Computed values

formula; case; method; remark; log10 of the reactive sticking coefficient at 250 °C
TiN(111), with a full layer of O in the places of the next N, and H on one O in three, carrying the product of O-H* + Ru(dmbd)(CO)3 → O-Ru(CO)3(dmbd·H)*; reaction Ru(CO)3(dmbd·H)* + H2 → Ru(CO)2(dmbd·H)(H2)* + CO, at a gas pressure of 10 Pa, in a 0.93 nm² simulation cell; transition-state theory on r2SCAN+rVV10; not checked against measurements; -7.3